Calculated properties

crystal, case, theory, remark, harmonic frequency [cm⁻¹]
(111)-oriented silicon with hydrogen surface termination outside the reaction site, "band of the antisymmetric P-H stretch of PH2 bonded to Si (one mode per cell) at the reacting site after the step PH3(g) → PH2* + H* (at two neighbouring top atoms (bare Si and bare Si)), computational cell 1.2 nm² in area", PBEsol, the product may have lower forms, 2303